According to DFT (PBEsol), the band of the symmetric N-H stretch of NH2 bonded to Hf (one mode per cell) at the reacting site before the step N-HfCl2(NH2)* + NH3 → N-HfCl(NH2)2* + HCl (earlier: HfCl4 binds at N-H and loses Cl as HCl, then NH3 replaces the grafted group's Cl with NH2, releasing HCl) on β-Si3N4(0001) with 6.0 NH2/nm² and 6.0 NH/nm² (1.5 nm² surface cell) (remark: not checked against measurements) has an infrared intensity (per cell, field normal to the surface) of 0.2 km/mol.
According to rev-vdW-DF2, the band of the antisymmetric C-H stretch of CH2 bonded to two C (mixed with the C-H stretch of CH bonded to two C and Ir; 3 modes per cell) at the reacting site after the step O-H* + Ir(EtCp)(cod) → O-Ir(cod)* + EtCpH (cod = 1,5-cyclooctadiene) on OH-terminated α-cristobalite SiO2(101) with 4.9 single Si-OH groups per nm² (1.6 nm² surface cell) (remark: not checked against measurements; the product may have lower forms) has an infrared intensity (per cell, field normal to the surface) of 16 km/mol.
At the rev-vdW-DF2 level, the band of the O-H stretch of hydrogen-bonded OH bonded to two Hf (the lower in wavenumber of 2 such; one mode per cell) at the reacting site after the step O-H* + Si2Cl6 → O-Si(SiCl3)Cl2* + HCl (SiCl3 = trichlorosilyl) on (-111) facet of monoclinic HfO2 hydroxylated to 2.3 terminal and 2.3 bridging OH sites per nm² (1.3 nm² surface cell) (remark: not checked against measurements; the product may have lower forms) shows an infrared intensity (per cell, field normal to the surface) of 14 km/mol.
At the r²SCAN+rVV10 level, the band of the bend of OH bonded to Ga and In (the highest in wavenumber of 4 such; one mode per cell) at the reacting site before the step O-H* + MoO2Cl2 → O-MoO2Cl* + HCl on a-InGaZnO4 surface at a coverage of 6.9 OH/nm² (1.2 nm² surface cell) (remark: not checked against measurements; one small patch, and a learned potential made the glass) shows an infrared intensity (per cell, field normal to the surface) of 8.3 km/mol.
According to DFT (PBEsol), the band of the rock of BH2 bonded to B (mixed with the wag of H bonded to two B; one mode per cell) at the reacting site after the step Si-H* + B2H6 → Si-B2H5* + H2 on Si(100)-(2×1), with one H on each dimer atom (1.2 nm² cell) (remark: not checked against measurements; the product may have lower forms; rough, from few k-points) has an infrared intensity (per cell, summed over both in-plane directions) of 3.0 km/mol.
At the r²SCAN+rVV10 level, the band of the skeletal bend at CH bonded to two C and Co (mixed with the antisymmetric Co-C stretch of CH bonded to two C and Co; 2 modes per cell) at the reacting site after the step CoCp(CO)2 → Co(C5H5)(CO)* + CO* on clean Ru(0001) surface (1.0 nm² surface cell) (remark: not checked against measurements; the product may have lower forms) shows an infrared intensity (per cell, field normal to the surface) of 0.6 km/mol.